Mn-doped Σ9 (221)[1-10] symmetric tilt grain boundary of fcc Rh, on a Rh site at a distance of 2.4 Å from the grain boundary plane, 1 solute atom per 0.87 nm² of boundary
functional: r2SCAN
remark: this method missed its lab check
dopant or impurity segregation energy, bulk Rh substitutional site as zero (negative if trapped): 0.02 eV

a-InGaZnO4 (cooling rate 3 K/ps), In atom (bonded to 5 O; 3.98 Å from the defect) at an O vacancy holding one H (charge -1; as H on metal; the missing O was bonded to 2 In, 1 Ga and 1 Zn; nearest metals In at 1.3 Å, In at 2.1 Å, Ga at 2.3 Å, Zn at 2.7 Å and Ga at 3.4 Å)
functional: r2SCAN
remark: not checked against measurements; a learned potential made the glass; metals trap two of the electrons, and in HSE06 such forms are almost never as stable as charge +1; without the cell's charged background, about 0.2 eV higher per unit of positive charge; with the core hole its sign may differ
initial-state In 1s core-level binding energy shift relative to the In average in the defect-free film: -0.12 eV
ΔEB(In 1s, initial state) with respect to the same site in the defect-free cell: 0.12 eV